DFT results

At the r2SCAN meta-GGA level, C on O's site in HfO2 (Pca21) (on the O site with 4 Hf neighbours at a mean 2.18 Å, net spin 0 μB at charge +4 and 1 μB at charge +3, in a metastable form at charge +3) (remark: it has rearranged away from the named sites; this method missed its lab check) shows a transition level ε(+4/+3) measured from the VBM of 3.57 eV and a transition level ε(+4/+3) measured down from the CBM of 1.36 eV.
According to r2SCAN meta-GGA, a defect pair of substitutional Mg on the Al site and substitutional F on the O site (Mg$_{Al}$–F$_{O}$) in theta-aluminum oxide (lowest-energy configuration for each charge state) (remark: its two charges lie on unlike sites or axes; one charge would lose its carrier to a band; not checked against measurements) has a transition level ε(0/−2) measured from the VBM of 5.64 eV, a shift per unit pressure of the (0/-2) defect level measured from the valence band edge, E$_{T}$ − E$_{V}$ of 15 meV/GPa and a pressure coefficient of the (0/-2) transition level relative to the conduction band, as depth below the CBM of 30 meV/GPa.